Li₃AsSSe₃ in #9 | mBEEF (remark: doubtful: it includes the strain energy of another functional's geometry) | formation enthalpy -0.67 eV per atom
ordered Sn₀.₃₇₅Ge₀.₆₂₅Se in #1 | sX-LDA (remark: doubtful: it includes the strain energy of another functional's geometry) | relative energy vs. the Cm ordering with 75% heteroatomic pairs -1.998 meV/atom
W₂FePt₉ in #123 | DFT-LDA | magnetization M 0.23 μB/atom
Na2CdMnCl6 in R3 | DD-r²SCANH | calculated band-gap energy 5.51 eV
ordered Sn₂SiTe₀.₅Se₀.₅ in #187 | MS1 | V/N 24.7 Å3/atom
Pt5AgSi in P4/mmm | optB88-vdW | DOS within ~0.2 eV of EF 0.747 states/eV per atom | Hill shear modulus 52.25 GPa | E_VRH 143.7 GPa | second-order elastic constant C11 245.1 GPa | second-order elastic constant C12 195.1 GPa | second-order elastic constant C13 152.6 GPa
Sc2Au2Cd3 in R-3m, -3.6% biaxial strain in the (0001) plane | PET-MAD-S 1.6 (machine-learned potential) | V/N 19.8 Å3/atom
AuCo₂Sn₂ in #51 | GGA-PBEsol | magnetization M 0.10 μB/atom